rev-vdW-DF2 run on tetragonal SnNiCu2 (P4/mmm) finished: density of states within about 0.2 eV of the Fermi level = 0.441 states/eV per atom, mean Fermi velocity = 7.062 10⁵ m/s
r2SCAN+rVV10 run on trigonal Ta2TiS2Se4 (P3m1) finished: density of states within about 0.2 eV of the Fermi level = 0.699 states/eV per atom
PBEsol+SOC run on cubic iron telluride (Fm-3m) (remark: not the ground state) finished: density of states within about 0.2 eV of the Fermi level = 2.231 states/eV per atom, largest spin moment on one atom = 2.530 μB, largest orbital moment on one atom, in size = 0.175 μB [lab value: FeTe (P4/nmm): ordered moment 2 μB (for Fe, approximate, slightly off-stoichiometric)]
r2SCAN-L run on V6O (P-31m) finished: density of states within about 0.2 eV of the Fermi level = 1.455 states/eV per atom
r2SCAN-L run on rhombohedral Ga2In2AsSb3 (R-3m), -0.75% [0001] uniaxial strain (remark: doubtful) finished: density of states within about 0.2 eV of the Fermi level = 0.600 states/eV per atom
DFT (r2SCAN) run on MnFe3Ga4 (R3) finished: density of states within about 0.2 eV of the Fermi level = 0.529 states/eV per atom, spin polarisation near the Fermi level = -66.50 %, largest spin moment on one atom = 3.099 μB
v2-sregTM run on orthorhombic PtTi5 (Cmmm), +3% [010] uniaxial strain finished: density of states within about 0.2 eV of the Fermi level = 1.172 states/eV per atom
DFT (PBEsol) run on rhombohedral AgCd2RhMg4 (R-3m) finished: density of states within about 0.2 eV of the Fermi level = 0.342 states/eV per atom
vdW-DF-cx run on rhombohedral Hf6NO (R-3) finished: density of states within about 0.2 eV of the Fermi level = 0.506 states/eV per atom
mBEEF run on tetragonal NiRh5Ir4 (P4/mmm), -1.5% [001] uniaxial strain finished: density of states within about 0.2 eV of the Fermi level = 1.131 states/eV per atom
TM run on hexagonal IrZrSi (P-62m) finished: density of states within about 0.2 eV of the Fermi level = 0.478 states/eV per atom
DFT (r2SCAN) run on GeSi8C (R3m), on the lattice of SnSi8C finished: density of states within about 0.2 eV of the Fermi level = 0.035 states/eV per atom, shear modulus (Hill average) = 61.56 GPa, Young's modulus (Hill average) = 147.0 GPa, elastic constant C11 = 156.3 GPa, elastic constant C12 = 48.03 GPa, elastic constant C13 = 27.67 GPa
DFT (PBEsol) run on orthorhombic TaMgO3 (Cmcm) finished: density of states within about 0.2 eV of the Fermi level = 0.141 states/eV per atom
DFT (PBEsol) run on orthorhombic Pt5Co2Fe (Cmmm) finished: density of states within about 0.2 eV of the Fermi level = 1.164 states/eV per atom, spin polarisation near the Fermi level = -44.16 %, largest spin moment on one atom = 3.003 μB
hybrid DFT (HSE06) run on rhombohedral ZnRu4Ta3 (R-3m), in the unit cell of V3Ru4Zn finished: density of states within about 0.2 eV of the Fermi level = 0.184 states/eV per atom
DFT (PBEsol) run on tetragonal AlNi2Sc3 (P4/mmm) finished: density of states within about 0.2 eV of the Fermi level = 0.676 states/eV per atom
DFT (PBEsol) run on rhombohedral Al2GaC (R-3m) finished: density of states within about 0.2 eV of the Fermi level = 0.125 states/eV per atom
HISS run on ZrTa2Ti3Sn3 (Amm2) finished: density of states within about 0.2 eV of the Fermi level = 0.289 states/eV per atom
TASK run on tetragonal ordered TaW0.8Mo0.2 (P4/mmm), -3% [110] uniaxial strain finished: density of states within about 0.2 eV of the Fermi level = 0.610 states/eV per atom
hybrid DFT (HSE06) run on orthorhombic zirconium disilicide (Cmcm) finished: density of states within about 0.2 eV of the Fermi level = 0.223 states/eV per atom, shear modulus (Hill average) = 108.4 GPa, Young's modulus (Hill average) = 257.1 GPa, Poisson's ratio (Hill average) = 0.186, longitudinal speed of sound in a polycrystal = 7.549 km/s, transverse speed of sound in a polycrystal = 4.688 km/s [lab value: Young's modulus 270 GPa (orthorhombic), Poisson's ratio 0.22]
hybrid DFT (HSE06) run on tetragonal Al2Pd2La (P4/nmm), (001) plane strained biaxially by +1.5% (remark: doubtful) finished: density of states within about 0.2 eV of the Fermi level = 0.471 states/eV per atom
hybrid DFT (HSE06) run on orthorhombic W2NbGe2Si4 (Fmm2), -2.25% strain along [010], no Poisson relaxation finished: density of states within about 0.2 eV of the Fermi level = 0.235 states/eV per atom
DFT (PBEsol) run on monoclinic BiPt2BaSb (P2_1/m), in the unit cell of BaAu2BiSb (remark: doubtful) finished: density of states within about 0.2 eV of the Fermi level = 0.576 states/eV per atom
DFT (PBEsol) run on hexagonal vanadium monoxide (P-62m) finished: density of states within about 0.2 eV of the Fermi level = 1.044 states/eV per atom, spin polarisation near the Fermi level = 21.06 %, largest spin moment on one atom = 0.690 μB
DFT-LDA run on tetragonal Al4NiCoRh2 (P4/mmm) finished: density of states within about 0.2 eV of the Fermi level = 0.415 states/eV per atom
DFT (PBEsol) run on NiAs-type scandium monotelluride, -2.4% strain along [11-20], no Poisson relaxation finished: density of states within about 0.2 eV of the Fermi level = 0.789 states/eV per atom, energy relative to the unstrained cell = 4.963 meV/atom, uniaxial stress, positive in tension = -2.615 GPa
DFT-LDA run on tantalum disulfide, 2D sheet finished: density of states within about 0.2 eV of the Fermi level = 0.803 states/eV per atom
GFN1-xTB (tight binding) run on rhombohedral ordered Ge0.8Si0.2C (R3m), P = 8 GPa finished: density of states within about 0.2 eV of the Fermi level = 0.166 states/eV per atom
vdW-DF-C09 run on LaIrPdSb2 (P4/nmm), -3% uniaxial strain along [001] finished: density of states within about 0.2 eV of the Fermi level = 0.436 states/eV per atom
DFT (r2SCAN) run on orthorhombic Co2Fe2Mn3 (Fmmm) finished: density of states within about 0.2 eV of the Fermi level = 0.625 states/eV per atom, spin polarisation near the Fermi level = -52.40 %, largest spin moment on one atom = 3.673 μB
OFR2 run on orthorhombic NbTi2Sb (Ama2), (001) plane strained biaxially by -0.75% finished: density of states within about 0.2 eV of the Fermi level = 1.343 states/eV per atom
DFT-LDA run on MgNbPt2 (P4/mmm) finished: density of states within about 0.2 eV of the Fermi level = 0.394 states/eV per atom